DFT results

As measured, unstrained In6WO12 (rhombohedral, R-3) has a = 9.48, c = 8.941 Å (powder, X-ray diffraction). We ran r2SCAN on In6WO12 (R-3, rhombohedral) (uniaxial strain ε = -1% along [1-100]) and found that its lattice parameter c is 8.996 Å, its crystal density is 7.530 g/cc, its average nearest-neighbor distance is 2.021 Å, its minimum first-shell distance around O is 1.927 Å, its d_max from O to its first coordination shell is 2.265 Å and its avg. transverse strain εT is 0.342 %.

When Hg (elemental mercury) (P6/mmm, hexagonal) is calculated with PBEsol (remark: doubtful), the lattice parameter c is 3.065 Å and the average nearest-neighbor distance is 3.047 Å.